DFT results

## Y-Rh-Cu compound Y2Rh3Cu [No. 166], neutral Cu vacancy (V_Cu), 24-atom supercell
HSE12 results
density of states within about 0.4 eV of the Fermi level: 0.516 states/eV per atom

## KBiSeTe [No. 160], substitutional Sb impurity at the Se site (Sb_Se), on 1 of 7 sublattice sites
PBEsol+D3 results
remark: doubtful: the moment doesn't fit the electron count, so bands are partly filled on this k-mesh
net spin moment of the cell: 0.735 μB
largest spin moment on one atom: 0.258 μB

## Sr4HgPb2 [R-3m], (11-20) surface, 8.5 Å film
HSE12 results
ionization potential: 3.13 eV

## Ca-Pd-Au compound Ca3Pd2Au [No. 123], (110) surface plane, slab thickness = 9.9 Å
r2SCAN results
work function: 2.91 eV

## SrPdAs (strontium palladium arsenide) [No. 63]
SevenNet-0 (machine-learned potential) results
elastic constant C44: 18.24 GPa
Poisson's ratio (Hill average): 0.346
longitudinal speed of sound in a polycrystal: 3.799 km/s
transverse speed of sound in a polycrystal: 1.843 km/s
elastic Debye temperature: 213.4 K

## KBaVF6 (potassium barium vanadium fluoride) [No. 156], neutral F vacancy (Vac_F) (site 1 of 2), 27-atom simulation cell, with respect to the elemental phases
HSE06 results
remark: doubtful: it includes the strain energy of another functional's geometry
formation energy: 5.76 eV

## MgPb4S2Se3 [R3m]
r2SCAN+rVV10 results
hole mass (harmonic mean over directions): 0.172 m_e

## Ca6Ag16N (calcium silver nitride) [No. 229], neutral interstitial Ca (Ca_i), 46-atom supercell
LDA results
density of states within about 0.4 eV of the Fermi level: 0.379 states/eV per atom

## (110)-oriented ordered CoIn0.2Al0.8 surface [No. 123], slab thickness = 8.0 Å
LDA results
density of states within about 0.2 eV of the Fermi level: 0.893 states/eV per atom

## ordered Hf0.5Ti2.5N2 [No. 2], neutral N vacancy (V_N) (next to 1 Hf and 5 Ti), 30-atom simulation cell, with respect to the elemental phases
PBEsol results
formation energy: 4.34 eV

## NbW3S2Se6 [No. 44], neutral Se vacancy (V_Se) (site 3 of 3), 24-atom supercell
HSE06 results
density of states within about 0.4 eV of the Fermi level: 0.308 states/eV per atom

## Ca4Cu2SO5 [C2/m]
MACE-MPA-0 (machine-learned potential) results
bulk modulus: 82 GPa